## tetragonal Al5Cu3NiCo(110) surface in P4mm, #99, 6.2 Å thick layer
DFT-PBEsol results
surface formation energy: 1.52 J/m^2

## L12 Tl3Yb(111) surface, 8.2 Å thick layer
HSEsol results
remark: doubtful: it includes the strain energy of another functional's geometry
surface formation energy: 0.58 J/m^2

## rhombohedral DyRbO2(11-20) surface in R-3m, #166, 6.9 Å thick layer
PET-OMat-S (machine-learned potential) results
surface formation energy: 0.82 J/m^2

## tetragonal MnPrGe(100) surface in P4/nmm, #129, 4.0 Å thick layer
DFT-r2SCAN results
remark: doubtful: the cell isn't fully relaxed
surface formation energy: 1.05 J/m^2